At the MS2 level, Pd₆AgAlGa (No. 42) (remark: doubtful: it includes the strain energy of another functional's geometry) shows a ΔH_mix relative to Pd₆AgAl₂ (Fmmm) and Pd₆AgGa₂ (Fmmm) of -0.054 meV/atom.